First-principles data

optB88-vdW//rev-vdW-DF2 predicts that cyclo[CH2CH2CH2CHCH] adsorbed on Si-terminated C54-TiSi2(111) (remark: the same calculation in rev-vdW-DF2 missed its lab check on binding energies) has a harmonic free energy of adsorption at 10 Pa (200 °C) of 0.61 eV, a harmonic free energy of adsorption at 10 Pa (300 °C) of 0.88 eV and a harmonic free energy of adsorption at 10 Pa (400 °C) of 1.16 eV.
r²SCAN+rVV10//rev-vdW-DF2 gives Mo(PhEt)2 adsorbed on Mo(321) (PhEt: ethylbenzene) (remark: the same calculation in rev-vdW-DF2 missed its lab check on binding energies) a harmonic free energy of adsorption at 10 Pa (200 °C) of -5.12 eV, a harmonic free energy of adsorption at 10 Pa (300 °C) of -4.83 eV and a harmonic free energy of adsorption at 10 Pa (400 °C) of -4.55 eV.
r²SCAN+rVV10//rev-vdW-DF2 predicts that IrAl(110) slab with Al/Ir termination carrying adsorbed Al(CH3CH(CH2)CH3)F2 (remark: the same calculation in rev-vdW-DF2 missed its lab check on binding energies) has a harmonic free energy of adsorption at 10 Pa (200 °C) of -1.05 eV, a harmonic free energy of adsorption at 10 Pa (300 °C) of -0.76 eV and a harmonic free energy of adsorption at 10 Pa (400 °C) of -0.47 eV.
rev-vdW-DF2 predicts that Al(iPr-amd)(C2H5)2 on the Al/Ni-terminated NiAl(110) surface (iPr-amd: N,N'-diisopropylacetamidinate) (remark: this method missed its lab check on binding energies) has a harmonic free energy of adsorption at 10 Pa (200 °C) of 0.53 eV, a harmonic free energy of adsorption at 10 Pa (300 °C) of 0.82 eV and a harmonic free energy of adsorption at 10 Pa (400 °C) of 1.12 eV.